Computed values

r2SCAN predicts that H_i close to the Si(001)–Si2N2O boundary (1.0 Å on the Si side of interface 1, coordinated by 1 Si at charge +1 and by 1 Si at charge -1) (remark: one site in one model; shallow levels aren't counted; includes a wider rearrangement of the stack) has a Fermi-level-independent charge state within the band gap of Si of 1 e.
HISS gives an O vacancy in the interface region of SiO2 on Si(001), model 2 (5.2 Å into the a-SiO2 from interface 1) (remark: one site in one model; shallow levels aren't counted) a Fermi-level-independent charge state within the band gap of Si of 0.00 e.
r2SCAN predicts that a regular Si atom (as a self-trapping site) near the interface of HfO2/nitrided SiO2 on Si(001) (amorphous SiO2 at its second interface with HfO2 (interface 3), 2.9 Å into the SiO2, O coordination 4) (remark: one site in one model; shallow levels aren't counted) has a Fermi-level-independent charge state within the band gap of Si of 0.00 e.
TASK predicts that P-for-Si substitution near the Si4O5N2/Si(001) interface (7.7 Å deep in Si, measured from interface 1) (remark: one site in one model; shallow levels aren't counted) has a Fermi-level-independent charge state within the band gap of Si of 1 e.
HSE06 gives Si on Hf's site near the interface of Hf0.5Zr0.5O2/SiO2 on Si(001) (0.9 Å from interface 2 (first SiO2/Hf0.5Zr0.5O2 interface), on the a-Hf0.5Zr0.5O2 side, 6 O in the site's coordination shell) (remark: one site in one model; shallow levels aren't counted) a Fermi-level-independent charge state within the band gap of Si of 0.00 e.